Calculated properties

Ni2YSrGe4 (Amm2) / r²SCAN / plasma frequency ωp: 4.67 eV / root-mean-square Fermi velocity: 6.44 ×10⁵ m/s / interconnect figure of merit ρλ: 15.0 ×10⁻¹⁶ Ω m² / plasma frequency along the direction where it is lowest: 3.37 eV / highest plasma frequency ωp in any direction: 5.45 eV / resistivity × MFP along the best axis: 10.9 ×10⁻¹⁶ Ω m²